Computed values

Crystal & Theory & Remark & Result \\
\hline
amorphous Ti88Si12 oxide & r2SCAN+rVV10 & a learned potential made the glass & harmonic cV at 100 K 0.241 J/g·K; harmonic cV at 150 K 0.394 J/g·K; harmonic cV at 200 K 0.518 J/g·K; harmonic cV at 250 K 0.612 J/g·K; harmonic cV at room temperature 0.684 J/g·K; harmonic cV at 400 K 0.779 J/g·K \\
non-crystalline (SiO2)0.768(P2O5)0.081(ZrO2)0.151 & r2SCAN+rVV10 & a learned potential made the glass & harmonic cV at 100 K 0.247 J/g·K; harmonic cV at 150 K 0.382 J/g·K; harmonic cV at 200 K 0.494 J/g·K; harmonic cV at 250 K 0.586 J/g·K; harmonic cV at room temperature 0.664 J/g·K; harmonic cV at 400 K 0.782 J/g·K \\
non-crystalline Si0.67B0.33O1.38N0.303 & r2SCAN+rVV10 & a learned potential made the glass & harmonic cV at 500 K 1.03 J/g·K; harmonic cV at 600 K 1.11 J/g·K \\
amorphous Al44Ti33Si17La6 oxide & r2SCAN+rVV10 & a learned potential made the glass & harmonic cV at 500 K 0.839 J/g·K; harmonic cV at 600 K 0.881 J/g·K \\
non-crystalline Si0.69Al0.31O0.738N0.738 & r2SCAN+rVV10 & a learned potential made the glass & harmonic cV at 100 K 0.199 J/g·K; harmonic cV at 150 K 0.358 J/g·K; harmonic cV at 200 K 0.501 J/g·K; harmonic cV at 250 K 0.623 J/g·K; harmonic cV at room temperature 0.725 J/g·K; harmonic cV at 400 K 0.876 J/g·K \\
non-crystalline (TiO2)0.684(HfO2)0.263(Y2O3)0.053 & r2SCAN+rVV10 & a learned potential made the glass & harmonic cV at 100 K 0.177 J/g·K; harmonic cV at 150 K 0.280 J/g·K; harmonic cV at 200 K 0.362 J/g·K; harmonic cV at 250 K 0.423 J/g·K; harmonic cV at room temperature 0.468 J/g·K; harmonic cV at 400 K 0.527 J/g·K \\
amorphous Ga14Ge11S75 & r2SCAN+rVV10 & a learned potential made the glass & harmonic cV at 100 K 0.306 J/g·K; harmonic cV at 150 K 0.402 J/g·K; harmonic cV at 200 K 0.463 J/g·K; harmonic cV at 250 K 0.502 J/g·K; harmonic cV at room temperature 0.526 J/g·K; harmonic cV at 400 K 0.554 J/g·K \\
non-crystalline Ge29As38Se33 (at.%) & r2SCAN+rVV10 & a learned potential made the glass & harmonic cV at 500 K 0.323 J/g·K; harmonic cV at 600 K 0.325 J/g·K \\
amorphous Sn80Ga20 oxide & r2SCAN+rVV10 & a learned potential made the glass & harmonic cV at 100 K 0.159 J/g·K; harmonic cV at 150 K 0.240 J/g·K; harmonic cV at 200 K 0.304 J/g·K; harmonic cV at 250 K 0.353 J/g·K; harmonic cV at room temperature 0.389 J/g·K; harmonic cV at 400 K 0.435 J/g·K \\
non-crystalline (HfO2)0.648(SiO2)0.253(Y2O3)0.099 & r2SCAN+rVV10 & a learned potential made the glass & harmonic cV at 100 K 0.137 J/g·K; harmonic cV at 150 K 0.205 J/g·K; harmonic cV at 200 K 0.259 J/g·K; harmonic cV at 250 K 0.301 J/g·K; harmonic cV at room temperature 0.332 J/g·K; harmonic cV at 400 K 0.374 J/g·K \\
amorphous Si53Mg47 oxynitride with 41% N & r2SCAN+rVV10 & a learned potential made the glass & harmonic cV at 100 K 0.243 J/g·K; harmonic cV at 150 K 0.419 J/g·K; harmonic cV at 200 K 0.568 J/g·K; harmonic cV at 250 K 0.690 J/g·K; harmonic cV at room temperature 0.788 J/g·K; harmonic cV at 400 K 0.927 J/g·K \\
amorphous Co40B34Fe26 & r2SCAN & a learned potential made the glass & harmonic cV at 500 K 0.549 J/g·K; harmonic cV at 600 K 0.563 J/g·K \\
amorphous Hf55Si34Al11 oxide & r2SCAN+rVV10 & a learned potential made the glass & harmonic cV at 100 K 0.141 J/g·K; harmonic cV at 150 K 0.214 J/g·K; harmonic cV at 200 K 0.273 J/g·K; harmonic cV at 250 K 0.320 J/g·K; harmonic cV at room temperature 0.357 J/g·K; harmonic cV at 400 K 0.408 J/g·K \\
non-crystalline As18S82 (at.%) & r2SCAN+rVV10 & a learned potential made the glass & harmonic cV at 100 K 0.336 J/g·K; harmonic cV at 150 K 0.430 J/g·K; harmonic cV at 200 K 0.491 J/g·K; harmonic cV at 250 K 0.530 J/g·K; harmonic cV at room temperature 0.555 J/g·K; harmonic cV at 400 K 0.584 J/g·K \\
amorphous Fe75B20Ni5 & r2SCAN & a learned potential made the glass & harmonic cV at 100 K 0.231 J/g·K; harmonic cV at 150 K 0.333 J/g·K; harmonic cV at 200 K 0.394 J/g·K; harmonic cV at 250 K 0.432 J/g·K; harmonic cV at room temperature 0.457 J/g·K; harmonic cV at 400 K 0.486 J/g·K \\
amorphous As12Se88 & r2SCAN+rVV10 & a learned potential made the glass & harmonic cV at 100 K 0.230 J/g·K; harmonic cV at 150 K 0.269 J/g·K; harmonic cV at 200 K 0.287 J/g·K; harmonic cV at 250 K 0.297 J/g·K; harmonic cV at room temperature 0.303 J/g·K; harmonic cV at 400 K 0.309 J/g·K \\
non-crystalline Si0.95Al0.05O0.752N0.815 & r2SCAN+rVV10 & a learned potential made the glass & harmonic cV at 500 K 0.963 J/g·K; harmonic cV at 600 K 1.03 J/g·K \\
non-crystalline (SiO2)0.439(BaO)0.405(B2O3)0.156 & r2SCAN+rVV10 & a learned potential made the glass & harmonic cV at 500 K 0.591 J/g·K; harmonic cV at 600 K 0.624 J/g·K \\
non-crystalline (SnO2)0.726(Ga2O3)0.19(ZnO)0.083 & r2SCAN+rVV10 & a learned potential made the glass & harmonic cV at 100 K 0.167 J/g·K; harmonic cV at 150 K 0.252 J/g·K; harmonic cV at 200 K 0.319 J/g·K; harmonic cV at 250 K 0.369 J/g·K; harmonic cV at room temperature 0.406 J/g·K; harmonic cV at 400 K 0.454 J/g·K \\
non-crystalline Si0.75B0.25O0.805N0.714 & r2SCAN+rVV10 & a learned potential made the glass & harmonic cV at 500 K 1.01 J/g·K; harmonic cV at 600 K 1.09 J/g·K \\
amorphous Co78Nb15B7 & r2SCAN & a learned potential made the glass & harmonic cV at 500 K 0.396 J/g·K; harmonic cV at 600 K 0.401 J/g·K \\
non-crystalline Hf0.74Al0.26O1.055N0.543 & r2SCAN+rVV10 & a learned potential made the glass & harmonic cV at 100 K 0.118 J/g·K; harmonic cV at 150 K 0.175 J/g·K; harmonic cV at 200 K 0.223 J/g·K; harmonic cV at 250 K 0.261 J/g·K; harmonic cV at room temperature 0.289 J/g·K; harmonic cV at 400 K 0.326 J/g·K \\
amorphous Fe76Si13B9Nb2 & r2SCAN & a learned potential made the glass & harmonic cV at 100 K 0.237 J/g·K; harmonic cV at 150 K 0.336 J/g·K; harmonic cV at 200 K 0.393 J/g·K; harmonic cV at 250 K 0.427 J/g·K; harmonic cV at room temperature 0.448 J/g·K; harmonic cV at 400 K 0.472 J/g·K \\
non-crystalline (HfO2)0.667(Nb2O5)0.247(Ta2O5)0.087 & r2SCAN+rVV10 & a learned potential made the glass & harmonic cV at 100 K 0.140 J/g·K; harmonic cV at 150 K 0.207 J/g·K; harmonic cV at 200 K 0.260 J/g·K; harmonic cV at 250 K 0.300 J/g·K; harmonic cV at room temperature 0.330 J/g·K; harmonic cV at 400 K 0.369 J/g·K \\
non-crystalline (ZnO)0.656(SnO2)0.318(Ga2O3)0.026 & r2SCAN+rVV10 & a learned potential made the glass & harmonic cV at 100 K 0.199 J/g·K; harmonic cV at 150 K 0.288 J/g·K; harmonic cV at 200 K 0.356 J/g·K; harmonic cV at 250 K 0.405 J/g·K; harmonic cV at room temperature 0.441 J/g·K; harmonic cV at 400 K 0.485 J/g·K \\
amorphous Al51Si25Zr24 oxide & r2SCAN+rVV10 & a learned potential made the glass & harmonic cV at 100 K 0.213 J/g·K; harmonic cV at 150 K 0.351 J/g·K; harmonic cV at 200 K 0.468 J/g·K; harmonic cV at 250 K 0.562 J/g·K; harmonic cV at room temperature 0.637 J/g·K; harmonic cV at 400 K 0.742 J/g·K \\
a-Co69Mo6B5P20 (at.%) & r2SCAN & a learned potential made the glass & harmonic cV at 500 K 0.448 J/g·K; harmonic cV at 600 K 0.454 J/g·K \\
amorphous Ga17Se83 & r2SCAN+rVV10 & a learned potential made the glass & harmonic cV at 500 K 0.316 J/g·K; harmonic cV at 600 K 0.318 J/g·K \\
non-crystalline (Al2O3)0.25(SiO2)0.5(K2O)0.179(SrO)0.071 & r2SCAN+rVV10 & a learned potential made the glass; the cells have voids & harmonic cV at 500 K 0.892 J/g·K; harmonic cV at 600 K 0.937 J/g·K \\
amorphous Si85Y9Al6 oxynitride with 37% N & r2SCAN+rVV10 & a learned potential made the glass & harmonic cV at 500 K 0.886 J/g·K; harmonic cV at 600 K 0.945 J/g·K \\
non-crystalline (SiO2)0.683(Al2O3)0.22(MgO)0.098 & r2SCAN+rVV10 & a learned potential made the glass & harmonic cV at 100 K 0.260 J/g·K; harmonic cV at 150 K 0.421 J/g·K; harmonic cV at 200 K 0.557 J/g·K; harmonic cV at 250 K 0.671 J/g·K; harmonic cV at room temperature 0.764 J/g·K; harmonic cV at 400 K 0.902 J/g·K \\
non-crystalline As16P5Se79 (at.%) & r2SCAN+rVV10 & a learned potential made the glass & harmonic cV at 100 K 0.230 J/g·K; harmonic cV at 150 K 0.271 J/g·K; harmonic cV at 200 K 0.292 J/g·K; harmonic cV at 250 K 0.304 J/g·K; harmonic cV at room temperature 0.311 J/g·K; harmonic cV at 400 K 0.318 J/g·K \\